At the r2SCAN meta-GGA level, P on Sb's site in AlSb (F-43m) (neutral) shows a d_P–Al (4 nearest Al) of 2.45 Å and a P–Al bond-stretching force constant (4 nearest Al neighbours) of 4.5 eV/Å².